CaMgSi2O6 with an amorphous structure, reaction Mg-O + HF → Mg-F + H-O of one molecule with one Mg-O bond, averaged over 3 representative bonds / PBE0-D3(BJ) on r2SCAN+rVV10 geometries (remark: the same calculation in r2SCAN+rVV10 missed its lab check on reaction energies; a learned potential made the glass; the search is unsure in glasses with a metal; many such bonds gave no path; at some sites the attacked bond doesn't fully break) / net reaction energy E_rxn (reference: molecule in vacuum and empty glass matrix, negative values favorable): -0.43 eV
pristine Ir(111), band of the skeletal bend at N bonded to two C and two Ir (mixed with the skeletal bend at Ir bonded to 9 Ir and N; the 3rd highest in wavenumber of 3 such; one mode per cell) at the reacting site before the step NMe2* + H* → HNMe2 (earlier: HNMe2 dissociates at a bond to H), cell area 1.0 nm² / r2SCAN+rVV10 / participation of the named motion in the band: 50 %